Relaxed structures from a DFT study of the aqueous equilibrium [Ru(OH)4(H2O)2] + C3H4O4 ⇌ [RuO(C3H2O4)(H2O)3] + 2 H2O; ligand, in any protonation state: malonate

They can include metastable forms and fragments. Learned potentials proposed many of the starting structures.

A dissolved species (3 C, 8 H, 8 O and 1 Ru atoms, triplet), relaxed in B3LYP-D4 in a continuum of water:
20
pbc="F F F"
Ru -0.076 0.669 0.286
O 1.547 -0.25 -0.447
C 1.763 -1.531 -0.357
O 2.732 -2.054 -0.91
C 0.815 -2.37 0.491
C -0.672 -2.209 0.207
O -1.173 -1.007 0.19
O -1.387 -3.199 0.039
H 1.088 -3.426 0.399
H 0.971 -2.06 1.54
O 0.944 2.511 0.027
O 0.375 0.534 1.968
O -1.853 1.733 0.808
O -0.681 0.948 -1.842
H 0.669 3.22 0.635
H 1.91 2.441 0.119
H -2.104 2.415 0.16
H -2.63 1.153 0.893
H -0.666 1.868 -2.156
H -1.57 0.613 -2.048

A dissolved species (3 C, 10 H, 9 O and 1 Ru atoms, triplet), relaxed in B3LYP-D4 in a continuum of water:
23
pbc="F F F"
Ru 0.72 -0.328 1.578
O -0.908 -0.542 0.281
C -0.835 -0.931 -0.941
O 0.056 -1.661 -1.415
C -1.909 -0.358 -1.846
C -1.626 1.097 -2.143
O -2.516 1.625 -2.972
O -0.689 1.741 -1.694
H -2.897 -0.415 -1.362
H -1.965 -0.903 -2.799
O 1.182 1.321 0.277
O 2.194 0.23 2.706
O -0.433 0.786 2.619
O 1.952 -1.531 0.347
O 0.308 -1.92 2.514
H -2.3 2.563 -3.142
H 2.057 1.257 -0.143
H 0.525 1.45 -0.456
H 3.028 -0.164 2.399
H 0.096 1.265 3.282
H 1.386 -1.712 -0.464
H 2.785 -1.125 0.057
H -0.211 -1.741 3.317

A dissolved species (3 C, 8 H, 8 O and 1 Ru atoms, triplet), relaxed in B3LYP-D4 in a continuum of water:
20
pbc="F F F"
Ru 0.529 0.189 0.507
O -0.322 1.296 -0.932
C -0.584 0.859 -2.13
O -1.198 1.554 -2.942
C -0.07 -0.519 -2.527
C -0.4 -1.663 -1.578
O -0.111 -1.522 -0.315
O -0.891 -2.709 -2.005
H 1.031 -0.447 -2.565
H -0.435 -0.765 -3.529
O 0.928 1.997 1.554
O -1.47 0.243 1.496
O 1.198 -0.947 2.184
O 2.13 0.168 -0.192
H 0.387 2.75 1.257
H 0.816 1.948 2.52
H -1.489 0.705 2.351
H -1.855 -0.634 1.663
H 0.934 -1.883 2.141
H 0.873 -0.62 3.041

A dissolved species (3 C, 10 H, 9 O and 1 Ru atoms, triplet), relaxed in B3LYP-D4 in a continuum of water:
23
pbc="F F F"
Ru 1.517 -0.253 0.477
O -0.495 0.041 -0.022
C -0.961 0.523 -1.127
O -0.261 0.88 -2.087
C -2.469 0.684 -1.202
C -3.351 -0.139 -0.277
O -4.544 -0.27 -0.494
O -2.797 -0.679 0.798
H -2.679 1.743 -0.962
H -2.805 0.535 -2.237
O 2.167 0.376 -1.372
O 1.352 -2.064 -0.181
O 3.317 -0.56 1.078
O 1.461 1.559 1.144
O 0.876 -0.932 2.373
H 3.961 -0.354 0.379
H 0.325 -1.733 2.301
H 0.48 -2.236 -0.575
H 2.777 1.133 -1.326
H 1.318 0.685 -1.828
H 2.302 1.832 1.547
H -1.811 -0.501 0.768
H 0.319 -0.272 2.824

A dissolved species (3 C, 8 H, 8 O and 1 Ru atoms, singlet), relaxed in B3LYP-D4 in a continuum of water:
20
pbc="F F F"
Ru -0.246 0.432 0.911
O -0.404 1.478 -0.816
C -0.388 0.983 -2.013
O -0.549 1.697 -3.007
C -0.108 -0.506 -2.199
C -0.79 -1.473 -1.252
O -0.644 -1.287 0.046
O -1.415 -2.442 -1.665
H 0.979 -0.633 -2.053
H -0.347 -0.789 -3.229
O 1.788 -0.407 0.449
O 0.865 1.781 1.564
O -1.957 0.974 1.312
O -0.176 -0.54 2.805
H 2.448 -0.07 1.078
H 1.815 -1.376 0.532
H 0.999 2.471 0.885
H -2.344 1.483 0.571
H 0.585 -0.268 3.348
H -0.11 -1.508 2.732

A dissolved species (3 C, 8 H, 8 O and 1 Ru atoms, singlet), relaxed in B3LYP-D4 in a continuum of water:
20
pbc="F F F"
Ru 0.238 0.723 -1.382
O -1.242 0.672 0.026
C -1.332 0.062 1.147
O -2.359 0.168 1.854
C -0.167 -0.796 1.614
C -0.308 -1.529 2.938
O -1.427 -1.363 3.617
O 0.587 -2.247 3.359
H 0.733 -0.164 1.675
H 0.057 -1.545 0.84
O 1.45 1.442 -0.186
O 0.118 -1.106 -1.637
O 1.688 0.954 -2.904
O -0.865 1.847 -2.347
H -2.018 -0.734 3.077
H 2.287 1.674 -0.635
H 0.681 -1.418 -2.372
H 2.267 0.186 -3.057
H 1.307 1.177 -3.772
H -1.696 1.997 -1.854

A dissolved species (3 C, 10 H, 9 O and 1 Ru atoms, singlet), relaxed in B3LYP-D4 in a continuum of water:
23
pbc="F F F"
Ru 1.598 -0.204 0.49
O -0.5 0.165 -0.009
C -0.916 0.609 -1.138
O -0.177 0.906 -2.097
C -2.416 0.815 -1.283
C -3.355 0.141 -0.296
O -4.555 0.07 -0.51
O -2.838 -0.338 0.824
H -2.596 1.902 -1.189
H -2.727 0.547 -2.303
O 2.268 0.404 -1.392
O 1.117 -1.876 -0.283
O 3.333 -0.573 1.067
O 1.457 1.645 0.909
O 0.914 -0.732 2.408
H 3.996 -0.404 0.373
H 1.515 -1.334 2.881
H 0.615 -2.429 0.342
H 2.64 -0.335 -1.902
H 1.396 0.646 -1.841
H 1.023 1.778 1.771
H -1.839 -0.226 0.779
H 0.047 -1.176 2.4

A dissolved species (3 C, 6 H, 7 O and 1 Ru atoms, singlet), relaxed in B3LYP-D4 in a continuum of water:
17
pbc="F F F"
Ru -0.061 -0.521 -0.968
O -1.371 0.78 -0.139
C -1.219 1.353 1.015
O -2.069 2.111 1.481
C 0.082 1.102 1.776
C 0.544 -0.333 1.848
O 0.805 -0.899 2.891
O 0.743 -0.985 0.689
H -0.005 1.501 2.791
H 0.869 1.666 1.243
O 1.2 -1.934 -1.937
O 0.612 0.815 -2.026
O -1.531 -1.433 -1.569
H 1.853 -2.341 -1.341
H 1.717 -1.558 -2.672
H 0.183 1.671 -1.822
H -2.352 -0.996 -1.259

A dissolved species with 12 outer waters (3 C, 32 H, 20 O and 1 Ru atoms, triplet), relaxed in B3LYP-D4 in a continuum of water:
56
pbc="F F F"
Ru 0.094 -0.004 0.758
O 1.728 -0.97 0.097
C 2.022 -2.205 0.34
O 2.985 -2.749 -0.221
C 1.203 -2.972 1.368
C -0.309 -2.896 1.223
O -0.871 -1.741 1.09
O -0.991 -3.931 1.274
H 1.518 -4.02 1.377
H 1.445 -2.529 2.351
O 0.927 1.792 0.084
O 0.673 0.183 2.407
O -1.695 1.025 1.155
O -0.618 -0.155 -1.325
H 1.026 2.519 0.765
H 1.835 1.693 -0.336
H -1.868 1.668 0.43
H -2.501 0.424 1.207
H -1.079 0.676 -1.565
H -1.259 -0.906 -1.518
O 3.99 3.684 0.831
H 3.098 3.791 1.232
H 4.245 4.572 0.539
O 1.455 -0.212 -3.29
H 2.294 -0.515 -2.871
H 0.783 -0.247 -2.577
O -3.465 -3.041 0.357
H -2.671 -3.459 0.767
H -4.179 -3.72 0.335
O -2.261 -2.131 -1.91
H -2.928 -1.854 -2.556
H -2.772 -2.469 -1.13
O 0.734 2.338 4.036
H -0.159 2.512 4.372
H 0.651 1.509 3.499
O 2.264 2.4 -3.493
H 1.5 2.992 -3.423
H 1.882 1.485 -3.488
O 1.375 3.736 1.83
H 0.834 4.534 1.724
H 1.127 3.346 2.712
O 3.922 -0.808 -2.071
H 3.662 -1.487 -1.408
H 3.867 0.044 -1.589
O 3.32 1.769 -1.027
H 3.059 2.16 -1.895
H 3.688 2.5 -0.475
O -3.824 -0.522 1.367
H -4.6 -0.151 0.92
H -3.726 -1.439 1.004
O -1.48 2.478 -1.182
H -0.542 2.639 -0.958
H -1.796 3.265 -1.651
O -5.49 -4.921 0.272
H -6.233 -4.685 0.85
H -5.885 -4.994 -0.612
